{"compound": "wurtzite ZnO", "space_group": "P63mc", "system": "Cu on Zn's site next to F on O's site, charge +1, spin 1/2, about Cs symmetry, nucleus: Cu with 3 O at 1.87 to 1.90 Å, part of the defect and with the most spin", "method": "DD-PBE0 on HSE06 geometries", "remark": "transition-metal guests' couplings missed their lab check; the orbital term is left out, and may be large", "anisotropic part (A∥ − A_iso)/2 of the ⁶³Cu hyperfine interaction [MHz]": -276}
{"compound": "α-Al2O3", "space_group": "R-3c", "system": "copper substituting for aluminum, charge 0, spin 1, about C3 symmetry, nucleus: Cu with 6 O at 1.93 to 2.00 Å, part of the defect and with the most spin", "method": "PBEsol on HSE06 geometries", "remark": "transition-metal guests' couplings missed their lab check; the orbital term is left out, and may be large", "anisotropic part (A∥ − A_iso)/2 of the ⁶³Cu hyperfine interaction [MHz]": -3.83}
{"compound": "monoclinic Ga2O3", "system": "copper substituting for gallium, charge +1, spin 3/2, on the Ga site with 6 O at a mean 2.00 Å, about Cs symmetry, nucleus: Cu with 6 O at 1.94 to 2.03 Å, part of the defect and with the most spin", "method": "r2SCAN on HSE06 geometries", "remark": "transition-metal guests' couplings missed their lab check; the orbital term is left out, and may be large", "anisotropic part (A∥ − A_iso)/2 of the ⁶³Cu hyperfine interaction [MHz]": -7.57}
{"compound": "α-quartz SiO2", "space_group": "P3221", "system": "C on O's site next to interstitial Cu, charge +1, spin 1, about C1 symmetry, nucleus: Cu with 1 C at 1.90 Å and 3 O at 2.05 to 2.11 Å, part of the defect, 1.9 Å from the atom with the most spin", "method": "r2SCAN on HSE06 geometries", "remark": "transition-metal guests' couplings missed their lab check; the ground state is unsure; the orbital term is left out, and may be large", "anisotropic part (A∥ − A_iso)/2 of the ⁶³Cu hyperfine interaction [MHz]": 83.0}